First-principles data

Ta5W2 (space group R-3m), (11-20) surface | r2SCAN meta-GGA | surface energy: 2.82 J/m2
Y2Si3 (space group Imm2, orthorhombic), (015) facet | r2SCAN meta-GGA | surface energy: 0.98 J/m2